DFT (PBEsol) run on CuCdHgGaSe4 (C2) finished: ΔE_mix vs. I-42m CuHg2GaSe4 and I-42m CuCd2GaSe4 = 0.681 meV per atom